Simulation summary

Task: estimate the HSE06 hybrid DFT result for a Ta₈Pt(0 0 1) slab (space group Fmmm) (thickness t = 6.8 Å).
Answer: density of states within about 0.2 eV of the Fermi level 1.112 states/eV per atom

Task: estimate the r2SCAN meta-GGA result for Co3Si (space group Cmcm).
Answer: density of states within about 0.2 eV of the Fermi level 0.470 states/eV per atom, spin polarisation near the Fermi level -8.77 % and largest spin moment on one atom 1.923 μB

Q: What does DFT-LDA give for a SnTe₅(1 0 0) slab (space group P2/m) (thickness t = 16.4 Å)?
A: The density of states within about 0.2 eV of the Fermi level is 0.756 states/eV per atom.

Q: What does DFT-LDA give for the (001) surface of PdIn4 (space group P4/nbm) (17.4 Å film)?
A: The density of states within about 0.2 eV of the Fermi level is 0.465 states/eV per atom.

Q: What does r2SCAN+SOC give for a HfPdCu(1 1 0) slab (space group I4mm) (thickness t = 14.3 Å) (remark: doubtful)?
A: The density of states within about 0.2 eV of the Fermi level is 0.424 states/eV per atom.

Q: What does r2SCAN meta-GGA give for the (1 0 0) surface of Mn₃Si (trimanganese silicide) (space group Pmmn) (thickness t = 4.1 Å)?
A: The density of states within about 0.2 eV of the Fermi level is 1.006 states/eV per atom, the spin polarisation near the Fermi level is 14.66 % and the largest spin moment on one atom is 2.934 μB.

Q: What does AM05 give for the (100) surface of TiPt5 (space group Cmmm) (5.8 Å film)?
A: The density of states within about 0.2 eV of the Fermi level is 0.727 states/eV per atom.

Q: What does DFT (PBEsol) give for Ni₂AgSn₄ (space group R-3m)?
A: The density of states within about 0.2 eV of the Fermi level is 0.370 states/eV per atom, the shear modulus (Hill average) is 42.03 GPa, the Young's modulus (Hill average) is 109.9 GPa, the elastic constant C11 is 146.6 GPa, the elastic constant C12 is 68.98 GPa and the elastic constant C13 is 67.33 GPa.

Task: estimate the HSE12s result for Zr₂Co₂Al (space group Immm).
Answer: density of states within about 0.2 eV of the Fermi level 0.605 states/eV per atom

Task: estimate the DFT-LDA result for AlB2-type uranium disilicide.
Answer: density of states within about 0.2 eV of the Fermi level 1.960 states/eV per atom, mean Fermi velocity 1.661 10⁵ m/s, spin polarisation near the Fermi level 41.01 % and largest spin moment on one atom 1.077 μB

Q: What does DFT (PBEsol) give for CaRhAsF (space group P4/nmm)?
A: The density of states within about 0.2 eV of the Fermi level is 0.477 states/eV per atom, the shear modulus (Hill average) is 43.54 GPa, the Young's modulus (Hill average) is 111.9 GPa, the elastic constant C11 is 156.0 GPa, the elastic constant C12 is 62.73 GPa and the elastic constant C13 is 64.40 GPa.

Q: What does r2SCAN+D3(BJ) give for HfTiPd₄Al₂ (space group P-6m2)?
A: The density of states within about 0.2 eV of the Fermi level is 0.600 states/eV per atom.